Simulation summary

According to r²SCAN, the 11 O atoms (those within 4 Å of the defect) at interstitial H (charge -1; as H on metal; nearest metals In at 1.9 Å, Zn at 1.9 Å, In at 2.3 Å, Ga at 3.1 Å and In at 3.3 Å) in amorphous InGaZnO4 of low density (4.75 g/cm³) (remark: not checked against measurements; a learned potential made the glass; usually not the lowest form at this charge; includes a lasting rearrangement of the glass; without the cell's charged background, about 0.2 eV higher per unit of positive charge) has a mean O 1s binding energy shift in the initial-state approximation, relative to the same atoms without the defect of -0.11 eV.